1. SrBe3O4 (P-62c): DFT (r2SCAN) density 3.65 g/cm³, energy above competing phases -10 meV/atom, cohesive energy 6.06 eV/atom